{"formula": "Ba2PtAu", "sg": "Amm2", "xc": "r2SCAN", "V/N [Å³ per atom]": 32}